Computed values

PET-MAD-S 1.6+D3(BJ) (machine-learned potential) run on CuPt-ordered In0.5Ga0.5As finished: B_0 = 60 GPa
rigid-ion Morse (force field) run on ZnSiO3 (C2/m) finished: B_0 = 186 GPa; vs experiment: ZnSiO3 (ilmenite): bulk modulus 216 GPa (K' assumed 4, static compression XRD)
PET-MAD-S 1.6 (machine-learned potential) run on Li2PdAl (F-43m) finished: B_0 = 67 GPa
MACE-MPA-0 (machine-learned potential) run on Mo2MnFe (P4/mmm) finished: B_0 = 193 GPa